First-principles data

O3≡Si• dangling bond near the SiO2/Si(001) interface, 3.1 Å into the amorphous SiO2 from interface 1, total charge 0, reaction: Si• + NH3 → Si-NH2 + H by RPBE (remark: one path at one site in one model; the bonds that change differ from those named; not checked against measurements) -> E_TS − E(DB⁰) − E(NH3, gas) 0.49 eV
the reaction NbH3Cp2* → NbH2Cp2* + H* on Si-terminated NbSi2(10-12) precovered with 4.9 I per nm², 2.05 nm² cell by harmonic transition-state theory on rev-vdW-DF2 (remark: this method missed its lab check on clean surfaces' barriers; the surface itself rearranges; may be too fast, as any rise to the separated fragments isn't counted) -> log10(k_f/s⁻¹) at 200 °C 5.0, log10(k_f/s⁻¹) at 300 °C 6.4, log10(k_f/s⁻¹) at 400 °C 7.4
ferroelectric orthorhombic ZrO2 (space group Pca21) with 3.12% of the anion sites occupied by N and 3.12% by F, zero stress, Zr32O60N2F2 supercell, homogeneous polarization switching via the tetragonal phase by LDA (remark: the same calculation in r2SCAN+rVV10 missed its lab check; real films switch at far lower fields) -> intrinsic coercive field for forward switching, from the steepest slope of the energy path 11.1 MV/cm, intrinsic E_c from the steepest slope of the path (backward) 10.4 MV/cm
the reaction CHCHCHCCHCH* + O* → CHCHCCHCHC* + OH* on Rh(100) by rev-vdW-DF2 (remark: not checked against measurements) -> reaction energy with each species adsorbed separately -0.19 eV
Cl/Ru(10-10) with 17.4 Cl atoms nm⁻² adsorbed on the originally clean surface, lateral cell area of 0.92 nm² by RPBE//r2SCAN+rVV10 (remark: a rebuilt layer, which a real surface needn't reach; its electronic state is in doubt; r2SCAN+rVV10 missed its lab check on level shifts; r2SCAN+rVV10's magnetism here may be an artefact) -> Φ 6.35 eV, ΔWF vs. unmodified surface 1.78 eV
SiCl3 adsorbed on Si-terminated Mo3Si(110) precovered with 4.4 Cl per nm², simulation cell of 1.35 nm² in the surface plane by optB88-vdW//rev-vdW-DF2 (remark: the same calculation in rev-vdW-DF2 missed its lab check on clean surfaces) -> formation energy relative to HCl(g), SiH4(g) and H2(g) -3.99 eV, change in adsorption energy relative to the clean surface (positive = weaker binding) -0.16 eV
rhodium aluminide (RhAl) (Pm-3m, cubic), solute Nb atoms, chemical potentials bounded by the elemental phases or spontaneous vacancy formation, competing compounds not considered by RPBE on r2SCAN geometries (remark: the same calculation in r2SCAN missed its lab check) -> Q (V_Al mechanism, equilibrium, Rh-rich, from the most stable site) 2.61 eV, activation energy for Al-vacancy-mediated diffusion at equilibrium under Al-rich conditions, referenced to the most stable site 4.96 eV
wurtzite gallium nitride (P6_3mc, hexagonal), Mn dopant on a Ga site, charge +1, spin 3/2, about Cs symmetry, nucleus: Ga with 4 N at 1.93 to 2.02 Å, 3.18 Å from the atom with the most spin by PBEsol on HSE06 geometries -> ⁶⁹Ga quadrupolar coupling constant C_Q 21.4 MHz, ∫(ρ↑ − ρ↓) dV over the atom's Voronoi cell 0.008 electrons
(101)-oriented alpha-cristobalite SiO2 with 4.9 Q3 Si-OH surface sites per nm², band of the O-H stretch of weakly hydrogen-bonded OH bonded to Si (one mode per cell) at the reacting site before the step Al-O-H* + Hf(NMe2)4 → Al-O-Hf(NMe2)3* + HNMe2 (earlier: AlMe3 monomer binds at O-H and loses Me as CH4, then H2O replaces the grafted group's Me with OH, releasing CH4 (twice)), lateral cell size 1.6 nm² by rev-vdW-DF2 (remark: not checked against measurements) -> IR intensity per cell with the field normal to the surface 64 km/mol
isolated Zr adatom on single-layer MoTe2 by r2SCAN+rVV10 -> nearest Te neighbor distance in the transition-state geometry of the most favorable hop 2.87 angstrom, transition-state height above the clean surface's topmost atom, for the lowest-barrier hop 2.20 angstrom, Bader charge at the saddle point for the most favorable hop 0.65 e, abs(μ_spin) on the adatom (Hirshfeld, easiest-hop saddle) 2.69 μB
TiN(111) with a full NH adlayer extending the nitrogen sublattice, F atom (bonded to Ti of the surface) of adsorbed atomic F, at a coverage of 1.08/nm² by r2SCAN ΔSCF on r2SCAN+rVV10 geometries (remark: not checked against measurements; an idealized termination; a bond of the surface opens) -> F 1s BE shift, initial-state part (adsorbate-free surface WF added, reference: F bonded to H in gas-phase HF) -1.62 eV
amorphous gallium-zinc oxide (1:2 Ga:Zn), O atom (bonded to 2 Ga and 1 Zn at 1.86 to 1.94 Å), defect-free, melt-quenched sample 6 by HSE06 on r2SCAN geometries (remark: such values missed their lab check; a learned potential made the glass) -> NQCC C_Q for ¹⁷O 5.10 MHz
HfZrO4 (Pc), Al on Hf's site next to F on O's site, polar orthorhombic phase, Hf and Zr in alternate (001) planes, charge -1, spin 1/2, on the O site with 2 Hf and 1 Zr at a mean 2.11 Å, about C1 symmetry, nucleus: Zr with 7 O at 2.07 to 2.26 Å, 3.52 Å from the atom with the most spin by DD-PBE0 on HSE06 geometries -> ∫(ρ↑ − ρ↓) dV over the atom's Voronoi cell 0.023 electrons
the aqueous oxidation of the Si-Si bond of SiH(OSiH3)2-SiH3 (a cluster model of silicon's native oxide) by H2O2 with NH3, 3 further explicit waters, etchant at 1 mol/L, its parts already together, multistep oxidation by LC-ωPBE-D3(BJ)/SMD//B3LYP-D4 (remark: this method missed its lab check; the change with temperature is unreliable; rough, as its top isn't a saddle) -> log10 of the reaction rate per bond in 1/s from the Eyring equation at 80 °C with the preassociated etchant complex at 1 M -0.1
the gas-phase ion-pair formation e⁻ + BH(tBu)2 → BH(tBu)⁺ (rearranged) + tBu⁻ + e⁻ by CCSD(T)//ωB97X-D3(BJ) (remark: not checked against measurements) -> thermodynamic threshold (T = 0 K) 10.03 eV
added La atom in a-HfSiO4, q = +3, mean over supercells by r2SCAN (remark: not checked against measurements; a learned potential made the glass; a lower path may be missing; the glass settles at the lowest site, which raises the barrier) -> overall barrier to travel 10 Å from the most stable position 3.29 eV
Pd2Al3 (P-3m1, trigonal), N at a vacancy of Pd near Pd on Al's site, replacing one 1a Al atom by r2SCAN + defect scattering theory (remark: not checked against measurements; probably only metastable against splitting into two defects) -> isotropic average of the dilute-limit defect resistivity per at.% 41.8 μΩ cm per at.%, dilute-limit defect resistivity per at.% for current along a 33.2 μΩ cm per at.%, c-axis residual resistivity per atomic percent in the dilute limit 59.1 μΩ cm per at.%
In-Ga-Zn oxide (amorphous, 3:1:1 metal atomic ratio), O atom (bonded to 2 In and 1 Ga; 3.15 Å from the defect) at interstitial H (charge -1; as a hydroxyl; nearest metals Ga at 2.4 Å, In at 2.5 Å, In at 2.6 Å, Ga at 2.9 Å and In at 3.1 Å) by HSE06 on r2SCAN geometries (remark: such values missed their lab check; a learned potential made the glass; it may ionize in a larger cell; metals trap two of the electrons, and in HSE06 such forms are almost never as stable as charge +1; includes a lasting rearrangement of the glass) -> NQCC C_Q for ¹⁷O 4.05 MHz
trinickel silicide (Ni3Si) (Pm-3m, cubic), Ti dopant on a Ni site, chemical potentials bounded by the elemental phases or spontaneous vacancy formation, competing compounds not considered by RPBE on r2SCAN geometries (remark: not checked against measurements) -> solution energy of Ti under Ni-rich conditions, relative to bulk Ti -0.12 eV, solution energy of Ti under Si-rich conditions, relative to bulk Ti -0.69 eV
self-trapped holes (a peroxide at charge +2) in amorphous In-Ga oxide (In:Ga = 1:5), in a few-Å radius around an O site at the VB edge, original nearest neighbors Ga 1.85 Å, Ga 1.90 Å, In 2.23 Å by HSE06 (remark: a learned potential made the glass; not checked against measurements, and a related check on crystals missed; a single hole may be bound too weakly; one site in one model) -> double donor level (+2/+1) below E_c 1.96 eV, donor level (+1/0) below E_c 2.56 eV, double donor level (+2/+1) above E_v 1.31 eV, donor level (+1/0) above E_v 0.70 eV
γ-InSe (R3m) with 6.25 % of the Se atoms substituted by Br, i.e. 1.1×10²¹ Br per cm³, bulk layered crystal, charge-neutral dopants in a periodic supercell, site adjacent to 3 In (upper half of its layer in z), lattice of the undoped host from r2SCAN+rVV10, local symmetry 3m, spin-orbit omitted by HSE06 on r2SCAN+rVV10 geometries (remark: not checked against measurements; another form is close in energy, and other methods may prefer it; unreliable, as the coarse k-mesh may polarize the carriers falsely; its carriers are neither clearly free nor bound) -> magnetic moment per dopant atom 0.87 μB, Br magnetic moment 0.04 μB, magnetic moment on the atoms neighboring Br 0.15 μB
inward diffusion of H on N-terminated ε-TaN (10-11), 1.2 H/nm², most stable surface site → most stable subsurface site within the top 2.15 Å by r2SCAN+rVV10 on rescaled rev-vdW-DF2 geometries (remark: not checked against measurements) -> overall electronic energy barrier (w/o ZPVE) 1.40 eV
solid Zn(C8H14NO)2 (C8H14NO has SMILES CC([O-])=CC(C)=NC(C)C), molecular crystal, space group Iba2, 4 formula units per primitive cell by r2SCAN-D4//rev-vdW-DF2 (remark: the same calculation in rev-vdW-DF2 missed its lab check on differences between like compounds; melting and decomposition are ignored; this method overstates metal-organics' vapor pressures, on average over tenfold) -> vapour pressure at 25 °C expressed as log₁₀(p/Pa) -3.6, vapour pressure at 125 °C expressed as log₁₀(p/Pa) 1.8, vapour pressure at 175 °C expressed as log₁₀(p/Pa) 3.6, vapour pressure at 225 °C expressed as log₁₀(p/Pa) 5.0, T_sub(P_vap = 1 Torr) 405 K
TiCl4 adsorbed on Si-terminated C54-TiSi2(111) precovered with 8.8 CH3 per nm², 1.36 nm² cell by optB88-vdW//rev-vdW-DF2 (remark: may include a further rebuilding of the surface; a rough estimate, and no saddle; the path's top lies elsewhere) -> ΔE_pen of the molecule through the layer, relative to the free gas-phase molecule 0.86 eV
theta-alumina (C2/m, monoclinic), migration of the S_O–V_O pair, path: the lowest for long-range travel along one line, charge 0 by r2SCAN (remark: a rival form or path lies close; not checked against measurements) -> migration barrier at a hydrostatic volumetric strain of -1.5% 4.149 eV, migration barrier at a hydrostatic volumetric strain of +1.5% 3.932 eV, E_m at -2% biaxial (001) in-plane strain 4.402 eV, E_m at +2% biaxial (001) in-plane strain 3.624 eV, E_m under [100] uniaxial stress at -1% strain 4.072 eV, E_m under [100] uniaxial stress at +1% strain 4.010 eV
In-Ga-Zn oxide (amorphous, 2:1:2 metal atomic ratio), O atom (bonded to 3 In and 1 Ga; 3.05 Å from the defect) at an O vacancy holding two H (charge 0; as two H on metals; the missing O was bonded to 3 In and 1 Zn; nearest metals In at 2.0 Å, Zn at 2.1 Å, In at 2.2 Å, In at 2.3 Å and Zn at 3.6 Å) by r2SCAN (remark: such values missed their lab check; a learned potential made the glass) -> NQCC C_Q for ¹⁷O -4.01 MHz, electric field gradient asymmetry parameter 0.66
Ca_ad on free-standing ML 2H-WS2 by r2SCAN+rVV10+SOC (remark: such values missed their lab check) -> double donor level (+2/+1) above E_v 0.20 eV, double donor level (+2/+1) below E_c 1.51 eV, vacuum-aligned ε(+2/+1) -5.52 eV
β-gallium oxide (C2/m, monoclinic), complex of a Mg dopant on a Ga site and a Ge dopant on a Ga site, charge +1, spin 1/2, on the Ga site with 4 O at a mean 1.84 Å and the Ga site with 6 O at a mean 2.00 Å, about C1 symmetry, nucleus: Ga with 4 O at 1.82 to 1.91 Å, 3.27 Å from the atom with the most spin by PBEsol on HSE06 geometries (remark: the sign means little, as η is near 1) -> ⁶⁹Ga quadrupolar coupling constant C_Q 23.5 MHz
aqueous cleavage of the Si-O bond of Si((CH2)3NH2)(OH)2-OSiH3 (a cluster model of a low-k film or a silane's monolayer) by H3PO4, 3 additional explicit H₂O, etchant at 1 mol L⁻¹, associative reaction path by PBE0-D3(BJ)/SMD//B3LYP-D4 (remark: this method missed its lab check) -> G(reactant complex) − G(separated reactants) at 25 °C -27.5 kJ/mol, free energy ΔG of the reaction intermediate referenced to infinitely separated reactants (adduct, 25 °C) 12.4 kJ/mol, free energy of the second transition state (Si–O bond breaking and hydrogen transfer) with respect to the isolated reactants at 25 °C 29.7 kJ/mol, Gibbs free energy of the product complex relative to the separated reactants at 25 °C -30.2 kJ/mol
RuCl2(CO)3* on CsCl-structured RuSi(110), Ru/Si-terminated, precovered with 10.3 H nm⁻², simulation cell of 0.97 nm² in the surface plane by rev-vdW-DF2 (remark: this method missed its lab check on clean surfaces) -> adsorption energy E_ads (negative = bound) -2.21 eV, change in adsorption energy relative to the clean surface (positive = weaker binding) 0.94 eV
Janus WSSe homobilayer with atomic sequence S-W-Se-Se-W-S and stacking sequence AbA BcB from bottom to top, under +4% biaxial strain, stacking listed bottom to top, anions in uppercase by rev-vdW-DF2 with spin-orbit coupling (remark: not checked against measurements) -> energy of the valence band top at the Gamma point measured from the vacuum level above -5.650 eV, layer-projected weight of the valence band maximum (VBM) on layer 1 from the bottom 42 %, layer-projected weight of the valence band maximum (VBM) on layer 2 from the bottom 58 %, CBM energy at the K point referenced to the top-surface vacuum level -4.948 eV, fraction of the CBM probability density in layer 1 from the bottom 100 %, fraction of the CBM probability density in layer 2 from the bottom 0.00 %
amorphous In-Ga-Zn oxide (In:Ga:Zn = 1:3:6), O atom (bonded to 1 Ga and 3 Zn; 3.67 Å from the defect) at an O vacancy (charge +2; the missing O was bonded to 1 In and 3 Zn; nearest metals Zn at 2.2 Å, Zn at 2.2 Å, Zn at 2.3 Å, In at 2.4 Å and Zn at 3.0 Å) by LAK on r2SCAN geometries (remark: such values missed their lab check; a learned potential made the glass; includes a lasting rearrangement of the glass) -> NQCC C_Q for ¹⁷O -1.76 MHz